DFT results

When the reaction CCH2CHCCCHCHC* → CH2CHCCCHCHC* + C* on Ir(100) is calculated with harmonic transition-state theory on rev-vdW-DF2 (remark: this method missed its lab check on barriers), the log10 k$_{f}$(200 °C) in s⁻¹ is -3.7, the log10 k$_{f}$(300 °C) in s⁻¹ is -0.8, the log10 k$_{f}$(400 °C) in s⁻¹ is 1.3 and the log₁₀(k_−1/s⁻¹), reverse step, per site with θ = 1 for each reacting adsorbate, T = 300 °C is -4.8.